rev-vdW-DF2 run on CH2CHCH_ad on the NiAl(110) facet terminated by both Al and Ni and already bearing Al(CH3) at a surface density of 6.4 nm⁻², cell cross-section 0.94 nm^2 (remark: the layer rearranges into a higher form than its reference, and a lower one may exist; an adsorbed state may be short-lived) finished: net Bader charge on the adsorbate = -1.58 e, work function change on adsorption = -0.12 eV, highest harmonic wavenumber of the adsorbate = 3007 cm-1